At the PBE level, ZrHfCd2O6 (space group Fm-3m, no. 225) shows a volume of 14.0 Å³/atom.
At the PBE level, TaTi2KO6 (space group P4mm, no. 99) (remark: not the ground state) shows a volume of 14.3 Å³/atom.
According to PBEsol, Pb3C5 (space group Cm, no. 8) has a density of states within about 0.2 eV of the Fermi level of 0.222 states/eV per atom.
According to rigid-ion Morse (force field), titanium orthosilicate (space group P2, no. 3) (shear strain of +1.5% between the [100] and [001] directions) has an energy relative to the unstrained cell of 0.254 meV/atom and a shear stress of 0.386 GPa.